Calculated properties

* delafossite AgAlO<sub>2</sub> in R-3m, P = 1.5 GPa: HSE12 calculated smallest direct gap 4.571 eV
* MoN<sub>2</sub> in P-6m2: HSE06 calculated smallest direct gap 1.879 eV
* Mg<sub>2</sub>C in Fm-3m, (001) biaxial strain, ε = +1.5%: BLYP calculated smallest direct gap 1.259 eV
* SrSn<sub>3</sub>Te<sub>3</sub>Se in Amm2: WC calculated smallest direct gap 0.269 eV
* Ag<sub>2</sub>Ga<sub>2</sub>GeO<sub>6</sub> in C2/m, P = 6 GPa: HSE06 calculated smallest direct gap 2.631 eV
* ordered SnS<sub>0.2</sub>Te<sub>0.8</sub> in C2/m, same cell size and shape as Pb<sub>5</sub>STe<sub>4</sub>: HSE06 calculated smallest direct gap 0.345 eV
* ordered Sr<sub>0.75</sub>Ca<sub>0.25</sub>O in Pm-3m, uniaxial [001] strain of +1%: r2SCAN calculated smallest direct gap 3.759 eV
* RbBa<sub>2</sub>TaO<sub>5</sub> in Immm, (010) biaxial strain, ε = -1.6%: GW (G0W0 from HSE06) calculated smallest direct gap 5.285 eV
* Zn5S3Te2 in C2: HSE06 calculated smallest direct gap 2.471 eV
* Zr<sub>2</sub>Rh<sub>2</sub>AsP in P-4m2: DD-RSH-CAM calculated smallest direct gap 1.714 eV
* Zn4S3Se in P-4m2: r2SCAN+D3(BJ) calculated smallest direct gap 2.456 eV
* double perovskite Ba<sub>2</sub>LuTaO<sub>6</sub>: RS-DDH calculated smallest direct gap 5.676 eV